First-principles data

## GaB2NP2 (P3m1)
DFT (PBEsol) results
lowest optical phonon at the zone centre (negative if imaginary): 139.8 cm⁻¹

## RhRuP (F-43m)
DFT (PBEsol) results
lowest optical phonon at the zone centre (negative if imaginary): 217.3 cm⁻¹

## AlCuSiO4 (I-4)
DFT (PBEsol) results
lowest optical phonon at the zone centre (negative if imaginary): 57.51 cm⁻¹

## Na2PtO3 (C2/m)
MACE-MPA-0 (machine-learned potential) results
lowest optical phonon at the zone centre (negative if imaginary): 108.5 cm⁻¹

## SrSiF (R-3m)
DFT (PBEsol) results
lowest optical phonon at the zone centre (negative if imaginary): 91.63 cm⁻¹

## Pt4Ge (P-1)
DFT (PBEsol) results
lowest optical phonon at the zone centre (negative if imaginary): 48.99 cm⁻¹

## Li7Zn (Fm-3m)
DFT (PBEsol) results
lowest optical phonon at the zone centre (negative if imaginary): 86.10 cm⁻¹

## Au6LiCoMn (Cm)
SevenNet-0 (machine-learned potential) results
lowest optical phonon at the zone centre (negative if imaginary): 41.41 cm⁻¹